{"compound": "La8As3P3N", "space_group": "R-3m, no. 166", "method": "r²SCAN+rVV10", "ρλ figure of merit along the worst transport axis [×10⁻¹⁶ Ω m²]": 38.4, "charge-current spin polarization Pj [%]": -8}
{"compound": "Sr4NiZn3", "space_group": "Pmm2", "method": "r2SCAN", "ρλ figure of merit along the worst transport axis [×10⁻¹⁶ Ω m²]": 40.5}
{"compound": "HfRuRhGe", "space_group": "I-4m2, no. 119", "method": "r2SCAN", "ρλ figure of merit along the worst transport axis [×10⁻¹⁶ Ω m²]": 102}
{"compound": "La2Ru2Zn", "space_group": "C2/c", "method": "r2SCAN", "ρλ figure of merit along the worst transport axis [×10⁻¹⁶ Ω m²]": 54.7}
{"compound": "Li4Au2InAl", "space_group": "P-4m2, no. 115", "method": "r2SCAN", "ρλ figure of merit along the worst transport axis [×10⁻¹⁶ Ω m²]": 10.9}
{"compound": "Sc2MgPd4Ga", "space_group": "R-3m", "method": "r2SCAN", "ρλ figure of merit along the worst transport axis [×10⁻¹⁶ Ω m²]": 10.3}
{"compound": "RaMgGe", "space_group": "P4/nmm, no. 129", "method": "r2SCAN", "ρλ figure of merit along the worst transport axis [×10⁻¹⁶ Ω m²]": 306}
{"compound": "Ta4BS5", "space_group": "C2/m, no. 12", "method": "r2SCAN", "ρλ figure of merit along the worst transport axis [×10⁻¹⁶ Ω m²]": 196}